Computed values

At the PBEsol level, TiNiCuZn (P4mm) shows an electronic density of states near the Fermi level (within about 0.4 eV) of 0.753 states/eV per atom. At the WC level, Pd₂InAs (Pmn2₁) (remark: doubtful: it includes the strain energy of another functional's geometry) shows an E_form of -0.45 eV atom⁻¹. According to PBE+D3(BJ), ordered MgBr₁.₅Cl₀.₅ (Cm) has a static dielectric constant κ of 6.0. At the r2SCAN level, the (110) surface of HfTiSi4 (F222) (6.3 Å film) (remark: doubtful: it includes the strain energy of another functional's geometry) shows a specific surface energy of 2.20 J m⁻². According to PBE+D2, cadmium on the sodium site (Cd_Na) in NaScO₂ (R3̄m) (+4.5% biaxial strain in the (0001) plane, 1/7 doping) (remark: doubtful) has a cell spin magnetic moment of 0.483 μ_B and a maximum spin magnetic moment on a single atom of 0.093 μ_B. At the PBEsol level, the (010) Nb₂O₅ surface (Pmmn) (6.4 Å thick film) shows an electron affinity of 3.99 eV. As measured, Nb2O5 (phase not stated) has an electron affinity of 4.25 eV (from conduction band minimum versus vacuum). At the rVV10 level, NbMo₃S₈ (Pmm2) shows an electronic density of states near the Fermi level (within about 0.4 eV) of 0.238 states/eV per atom. At the PBEsol level, the (100) ordered GaP₀.₄As₀.₆ surface (Imm2) (7.9 Å thick film) shows an electron affinity of 4.11 eV. At the PBE+D3(BJ) level, the (100) ordered Si₁.₅Ge₀.₅C surface (I4̄m2) (9.8 Å thick film) shows a vacuum work function of 4.64 eV. According to PBEsol, Ta2NbN3 (P-6) has an electronic density of states near the Fermi level (within about 0.4 eV) of 0.127 states/eV per atom. According to PBEsol, a neutral native phosphorus interstitial (Pᵢ) in Ga₁₀AlInP₁₀As₂ (P1) (24 atoms per supercell) has a maximum displacement of a host atom from its unrelaxed position of 0.744 Å. According to PBE, the (100) surface of WGeSi (I4mm) (6.5 Å film) (remark: doubtful: it includes the strain energy of another functional's geometry) has a specific surface energy of 2.29 J m⁻². According to r2SCAN, ordered Hf₀.₅Ti₂.₅WC₄ (C2/m) has a lattice parameter along the a axis of 20.33 Å, a b lattice parameter of 3.090 Å and a cell parameter along the c axis of 5.351 Å. At the r2SCAN+D3(BJ) level, a two-dimensional crystal of ordered ZrS₀.₅Se₁.₅ (Cm) (1L) shows a cleavage energy of 0.34 J m⁻². According to PBE, a neutral vacancy on the carbon sublattice (V_C) (site 4 of 4) in ordered Ge₀.₂₅Si₀.₇₅C (P3m1) (32 atoms per supercell) has an average outward displacement of the defect's nearest neighbors of 0.002 Å and a maximum displacement of a host atom from its unrelaxed position of 0.119 Å. At the PBEsol level, the (001) CrB-type ScSi surface (10.9 Å thick film) shows an electronic density of states near the Fermi level (within about 0.2 eV) of 0.546 states/eV per atom. According to LDA, ordered Hf₀.₅Zr₀.₅STe (Pm) (remark: doubtful: it includes the strain energy of another functional's geometry) has an E_form of -1.27 eV atom⁻¹. According to LDA, the (112̄0) ordered Sn₀.₂₅Ge₀.₇₅ surface (P3m1) (H-capped slab of thickness 8.3 Å) has an ionization potential of 4.63 eV. According to PBE, chlorine on the oxygen site (Cl_O) (site 2 of 5) in ordered Mg₀.₄Zn₀.₆O (R3m) (substituted fraction x = 1/15) has a substitution energy of 2.55 eV. At the LDA level, a two-dimensional crystal of ordered InSe₀.₅S₀.₅ (P3m1) (2L) shows a conduction-band effective mass of 0.17 m0. According to PET-OMAD-S (machine-learned potential), BiCuSeO (P4/nmm) has a V/N of 16.9 Å3/atom. According to PET-OMat-S (machine-learned potential), the (112̄0) MgAl₂Si₂ surface (P3̄m1) (8.1 Å thick film) has a specific surface energy of 0.88 J m⁻². At the PBEsol level, neutral antisite zinc on the sulfur sublattice (Zn_S) in ordered ZnS₀.₅Se₀.₅ (P4̄m2) (32 atoms per supercell) (remark: doubtful) shows a cell spin magnetic moment of 1.998 μ_B. At the PBEsol level, chlorine on the selenium site (Cl_Se) in zinc-blende CdSe (F4̄3m) (substituted fraction x = 1/16) (remark: doubtful) shows a substitution energy of 0.26 eV.